First-principles data

Compound; Symmetry; Method; Bulk modulus [GPa]; observed
zincblende indium(III) antimonide; -; LDA; 46; bulk modulus = 46.6 GPa (293 K)
B3BiAsSb; P3m1; PBE; 93; -
ordered InP0.5As0.5; R3m; GFN1-xTB (tight binding); 60; -
Ag2Cu3InSn2; Pm; MACE-MPA-0 (machine-learned potential); 60; -
Y2Sc2GaN5; C2/m; PET-OMAD-S (machine-learned potential); 168; -
Ca2GaPb; Amm2; PET-OMAD-S (machine-learned potential); 36; -
ordered GaSe0.75S0.25; P3m1; PBE+D3(BJ); 32; -
SnAl2HfO6; P4/mmm; PBE; 195; -